Calculated properties

1. La3Cu2Zn (P4/mmm): PET-OMAD-S (machine-learned potential) V/N 24 A^3/atom
2. CoNi3Ag2Al6 (I4mm): PBEsol V/N 13 A^3/atom
3. Mg4GaSn5 (P4/mmm): r2SCAN V/N 23 A^3/atom
4. Bi6Se4S2Te3 (Cm): rev-vdW-DF2 V/N 30 A^3/atom